Calculated properties

Q: What does DD-PBE0 on HSE06 geometries give for tantalum substituting for hafnium complexed with lanthanum substituting for hafnium in HfO2 (hafnium oxide) (Pca21, no. 29) (charge +1, spin 1/2, about C1 symmetry, nucleus: Ta with 7 O at 1.93 to 2.24 Å, part of the defect, 5.1 Å from the atom with the most spin) (remark: transition-metal guests' couplings missed their lab check; a lower, rearranged state exists; the PAW potential made test molecules' isotropic parts too large; the electron may be partly the host's own; the isotropic part lacks core polarization)?
A: The A_iso(¹⁸¹Ta) is -1.02 MHz.

Task: estimate the DD-PBE0 on HSE06 geometries result for Ta on Zr's site in monoclinic ZrO2 (P21/c) (charge 0, spin 1/2, about C1 symmetry, nucleus: Ta with 7 O at 2.01 to 2.23 Å, part of the defect and with the most spin) (remark: transition-metal guests' couplings missed their lab check; much of the isotropic part may be the PAW potential's error; the PAW potential made test molecules' isotropic parts too large; the orbital term is left out, and may be large; the isotropic part lacks core polarization).
Answer: A_iso(¹⁸¹Ta) -504 MHz